Relaxed structures from a DFT study of the aqueous equilibrium [Zn(C3H4N2)2(H2O)4]²⁺ ⇌ [Zn(C3H4N2)2(OH)(H2O)2]⁺ + H2O + H⁺; ligand, in any protonation state: pyrazole

They can include metastable forms and fragments. Learned potentials proposed many of the starting structures.

A dissolved species (6 C, 13 H, 4 N, 3 O and 1 Zn atoms, charge +1, singlet), relaxed in B3LYP-D4 in a continuum of water:
27
pbc="F F F"
Zn 1.079 0.251 0.587
C 1.074 -1.074 -3.403
C -0.275 -1.291 -3.147
C -0.457 -0.895 -1.81
N 0.701 -0.468 -1.292
N 1.615 -0.583 -2.27
H 1.68 -1.229 -4.293
H -1.022 -1.682 -3.833
H -1.358 -0.896 -1.199
C -2.767 1.077 1.967
C -2.623 -0.112 2.676
C -1.327 -0.559 2.369
N -0.728 0.3 1.532
N -1.616 1.282 1.3
H -3.593 1.782 1.891
H -3.354 -0.587 3.325
H -0.802 -1.45 2.707
O 2.799 0.888 1.128
O 0.418 2.388 -0.263
O 1.524 -1.748 1.443
H 2.922 1.804 0.843
H 2.44 -2.013 1.267
H 0.472 2.426 -1.231
H -1.341 2.048 0.682
H 0.98 -2.466 1.081
H 2.583 -0.312 -2.106
H 0.975 3.118 0.051

A dissolved species (6 C, 11 H, 4 N, 2 O and 1 Zn atoms, charge +1, singlet), relaxed in B3LYP-D4 in a continuum of water:
24
pbc="F F F"
Zn 1.075 0.377 0.37
C 1.181 -1.504 -3.354
C -0.202 -1.508 -3.205
C -0.433 -0.899 -1.96
N 0.73 -0.55 -1.393
N 1.695 -0.924 -2.253
H 1.827 -1.866 -4.151
H -0.94 -1.898 -3.902
H -1.371 -0.696 -1.447
C -1.902 -0.19 3.234
C -2.695 0.47 2.301
C -1.831 0.761 1.233
N -0.598 0.309 1.5
N -0.661 -0.264 2.716
H -2.126 -0.606 4.214
H -3.753 0.706 2.384
H -2.033 1.269 0.291
O 2.762 -0.061 1.127
O 0.93 2.382 -0.264
H 2.92 0.441 1.939
H 1.597 2.645 -0.921
H 0.169 -0.682 3.133
H 2.676 -0.761 -2.031
H 0.984 3.05 0.44

A dissolved species (6 C, 13 H, 4 N, 3 O and 1 Zn atoms, charge +1, singlet), relaxed in B3LYP-D4 in a continuum of water:
27
pbc="F F F"
Zn -0.561 -0.359 0.014
C 2.805 -1.477 2.145
C 2.908 -2.496 1.202
C 1.812 -2.307 0.343
N 1.096 -1.246 0.741
N 1.712 -0.757 1.832
H 3.42 -1.218 3.003
H 3.67 -3.269 1.145
H 1.506 -2.877 -0.531
C -0.933 3.461 -1.264
C -1.013 2.918 -2.561
C -0.906 1.541 -2.357
N -0.774 1.304 -1.032
N -0.79 2.483 -0.358
H -0.973 4.504 -0.95
H -1.131 3.446 -3.504
H -0.914 0.719 -3.071
O -0.408 1.086 1.821
O -0.771 -1.78 -1.607
O -2.279 -1.195 0.845
H -1.176 1.03 2.411
H -0.14 -1.637 -2.331
H -3.058 -0.614 0.813
H 1.308 0.064 2.289
H -2.188 -1.45 1.779
H -1.646 -1.745 -2.027
H -0.576 1.872 1.21

A dissolved species (6 C, 15 H, 4 N, 4 O and 1 Zn atoms, charge +1, singlet), relaxed in B3LYP-D4 in a continuum of water:
30
pbc="F F F"
Zn 0.895 -0.109 0.286
C -1.832 3.002 0.712
C -2.437 2.305 1.756
C -1.688 1.118 1.877
N -0.704 1.101 0.973
N -0.805 2.245 0.279
H -2.057 3.964 0.257
H -3.298 2.614 2.344
H -1.813 0.286 2.569
C -0.89 -1.537 -3.184
C -1.393 -2.616 -2.461
C -0.913 -2.425 -1.149
N -0.175 -1.313 -1.087
N -0.172 -0.789 -2.323
H -0.993 -1.254 -4.23
H -2.017 -3.425 -2.831
H -1.066 -3.033 -0.26
O 0.498 -1.539 1.915
O 2.688 -1.392 -0.068
O 2.318 0.862 1.727
O 1.245 1.244 -1.19
H -0.103 2.374 -0.468
H 0.36 0.091 -2.43
H 0.24 -1.146 2.765
H 1.258 -2.107 2.119
H 3.513 -0.932 0.156
H 2.784 -1.64 -1.001
H 2.025 0.763 2.647
H 2.347 1.821 1.58
H 2.182 1.465 -1.279

A dissolved species with 12 outer waters (6 C, 37 H, 4 N, 15 O and 1 Zn atoms, charge +1, singlet), relaxed in B3LYP-D4 in a continuum of water:
63
pbc="F F F"
Zn -0.685 -0.055 -0.141
C -1.607 -1.206 -4.065
C -2.916 -1.199 -3.589
C -2.803 -0.808 -2.242
N -1.518 -0.598 -1.932
N -0.808 -0.845 -3.044
H -1.195 -1.439 -5.045
H -3.822 -1.441 -4.139
H -3.577 -0.672 -1.489
C -3.621 0.88 2.674
C -3.111 -0.207 3.379
C -2.081 -0.712 2.566
N -1.972 0.02 1.451
N -2.914 0.974 1.533
H -4.423 1.58 2.897
H -3.442 -0.582 4.344
H -1.417 -1.557 2.732
O 1.226 0.356 0.036
O -1.428 2.001 -0.586
O -0.226 -2.177 0.311
H 1.452 1.298 -0.095
H 0.749 -2.303 0.263
H -1.316 2.25 -1.537
H -2.974 1.664 0.782
H -0.613 -2.792 -0.355
H 0.224 -0.707 -3.023
H -1.031 2.724 -0.046
O 1.158 -2.056 3.792
H 1.184 -1.136 3.427
H 1.104 -1.95 4.753
O 1.844 -0.209 -2.57
H 2.541 -0.904 -2.6
H 1.682 -0.051 -1.602
O 3.519 -2.807 2.643
H 2.714 -2.577 3.172
H 4.231 -2.268 3.019
O 2.536 -2.007 0.199
H 2.254 -1.059 0.227
H 2.948 -2.223 1.069
O -1.054 2.644 -3.208
H -1.37 1.929 -3.781
H -0.063 2.585 -3.238
O 1.418 0.423 2.675
H 2.326 0.695 2.876
H 1.37 0.373 1.669
O -0.29 3.813 1.126
H -0.326 3.356 2.01
H -0.623 4.712 1.266
O 3.66 -2.294 -2.251
H 3.369 -2.262 -1.304
H 4.595 -2.04 -2.239
O 1.663 2.517 -3.052
H 1.772 2.817 -2.122
H 1.837 1.55 -3.005
O -0.268 2.421 3.437
H 0.321 1.661 3.195
H -1.115 2.019 3.684
O -1.272 -3.911 -1.571
H -1.569 -4.755 -1.199
H -2.048 -3.564 -2.041
O 1.902 3.134 -0.343
H 2.725 3.477 0.034
H 1.173 3.5 0.214

A dissolved species with 12 outer waters (6 C, 37 H, 4 N, 15 O and 1 Zn atoms, charge +1, singlet), relaxed in B3LYP-D4 in a continuum of water:
63
pbc="F F F"
Zn 0.746 0.092 0.137
C 4.481 -0.983 1.599
C 4.477 -1.916 0.565
C 3.224 -1.764 -0.051
N 2.518 -0.808 0.568
N 3.296 -0.349 1.564
H 5.231 -0.73 2.346
H 5.27 -2.608 0.296
H 2.806 -2.289 -0.906
C 0.201 4.058 -0.724
C 0.194 3.637 -2.067
C 0.417 2.26 -1.987
N 0.54 1.906 -0.688
N 0.405 3.013 0.093
H 0.063 5.059 -0.315
H 0.061 4.241 -2.961
H 0.497 1.516 -2.777
O 1.293 1.395 2.087
O 0.502 -1.074 -1.623
O -0.968 -0.594 0.969
H 0.694 1.371 2.866
H 1.227 -0.863 -2.274
H -1.704 0.087 0.904
H 2.924 0.418 2.135
H -0.899 -0.839 1.936
H -0.361 -0.902 -2.079
H 1.058 2.228 1.607
O -2.818 1.854 -1.918
H -2.034 2.422 -2.003
H -2.524 0.975 -2.256
O 3.658 1.548 -1.602
H 2.846 1.826 -1.145
H 4.215 1.17 -0.904
O -0.836 -1.143 3.571
H -0.767 -0.211 3.889
H 0.003 -1.56 3.822
O -0.643 1.529 4.084
H -1.106 2.148 3.453
H -0.496 2.023 4.904
O -1.997 -0.684 -2.601
H -2.228 -1.067 -3.461
H -2.404 -1.278 -1.914
O -4.95 -0.85 0.626
H -5.196 -1.236 1.48
H -4.268 -1.461 0.252
O 2.539 -0.396 -3.234
H 3.166 -1.125 -3.359
H 3.017 0.263 -2.675
O -2.814 -2.15 -0.483
H -2.606 -3.112 -0.592
H -2.091 -1.783 0.071
O -2.999 1.104 0.699
H -2.969 1.415 -0.242
H -3.779 0.502 0.756
O -1.705 3.04 2.131
H -2.305 2.391 1.696
H -0.946 3.09 1.506
O 0.549 -3.786 -1.033
H 1.042 -3.864 -0.203
H 0.534 -2.818 -1.226
O -1.992 -4.736 -0.784
H -1.048 -4.457 -0.901
H -2.243 -5.145 -1.626

A dissolved species with 12 outer waters (6 C, 39 H, 4 N, 16 O and 1 Zn atoms, charge +1, singlet), relaxed in B3LYP-D4 in a continuum of water:
66
pbc="F F F"
Zn -0.715 0.732 -0.682
C 0.357 1.877 3.302
C -0.216 3.092 2.938
C -0.631 2.904 1.606
N -0.328 1.67 1.193
N 0.268 1.062 2.232
H 0.811 1.537 4.231
H -0.319 3.984 3.55
H -1.13 3.597 0.931
C -4.657 2.287 -0.124
C -4.378 3.028 -1.269
C -3.088 2.615 -1.652
N -2.621 1.693 -0.803
N -3.584 1.508 0.115
H -5.529 2.257 0.526
H -5.017 3.761 -1.755
H -2.479 2.94 -2.493
O -1.222 -1.034 0.17
O 1.578 0.006 -0.524
O -0.944 -0.131 -2.675
O 0.206 2.321 -1.828
H 0.571 0.077 2.145
H -3.446 0.824 0.879
H -1.449 -1.705 -0.493
H 1.558 -0.692 0.154
H 2.142 0.708 -0.124
H -1.031 -1.114 -2.629
H -0.18 0.07 -3.26
H 0.73 1.957 -2.571
H 0.806 2.938 -1.338
O 1.339 0.801 -3.923
H 1.969 0.089 -3.653
H 1.474 0.949 -4.87
O -2.885 -0.5 2.044
H -2.22 -0.759 1.306
H -2.374 0.041 2.666
O -1.239 -2.8 -2.228
H -1.78 -3.339 -2.824
H -0.323 -3.173 -2.28
O -0.163 -3.183 3.757
H 0.056 -2.811 4.625
H -1.146 -3.087 3.677
O 2.364 -3.539 0.215
H 1.818 -2.897 0.732
H 3.194 -3.06 -0.006
O 3.129 1.903 0.777
H 4.092 1.854 0.673
H 2.973 1.826 1.733
O 2.788 -1.155 -2.647
H 2.303 -2.009 -2.712
H 2.367 -0.715 -1.864
O 0.791 -1.726 1.615
H 0.498 -2.239 2.406
H -0.047 -1.561 1.058
O 1.368 -3.556 -2.291
H 1.611 -4.387 -2.727
H 1.706 -3.63 -1.355
O 4.629 -2.233 -0.805
H 4.999 -1.504 -0.283
H 4.114 -1.796 -1.522
O 1.875 4.006 -0.486
H 1.367 4.519 0.161
H 2.361 3.336 0.048
O -2.872 -2.861 3.441
H -2.949 -2.024 2.916
H -3.249 -3.551 2.874
